Calculated properties

With r2SCAN+rVV10, we obtain for initially clean Si(111)-(2×2) adatom–rest-atom surface after adsorption of 7.8 Cl atoms per nm² (1.53 nm² cell) (remark: a rebuilt layer, which a real surface needn't reach) an average Bader charge on added Cl atoms coordinated to 1 Si of -0.76 e and a mean Cl-Si bond length for added Cl bonded to 1 Si of 2.061 Å.
Calculations on fluorinated anatase TiO2(001), with 4.7 terminal F per nm², after adsorbing 1.6 HF per nm² (1.28 nm² cell) with r2SCAN+rVV10 (remark: a rebuilt layer, which a real surface needn't reach) yield an average Bader charge on added F atoms coordinated to 2 Ti of -0.72 e and a mean F-Ti bond length for added F bonded to 2 Ti of 1.972 Å.
Calculations on initially bare hexagonal La2O3(0001), after adsorbing 5.8 HF per nm² (1.20 nm² cell) with r2SCAN+rVV10 (remark: a rebuilt layer, which a real surface needn't reach) yield a ⟨Q_Bader⟩ for added F bound to 4 La, the highest of which is more than 0.6 Å above it of -0.83 e and an average F-La bond length for added F bonded to 4 La (at least one of them more than 0.6 Å above the F) of 2.491 Å.
Calculations on TiO₂-ended tetragonal SrTiO₃(001) after HF adsorption at 0.8 per nm² on the bare surface (1.21 nm² cell) with r2SCAN+rVV10 yield an average Bader charge on added H atoms coordinated to 1 O of 0.59 e and a mean H-O bond length for added H bonded to 1 O of 0.969 Å.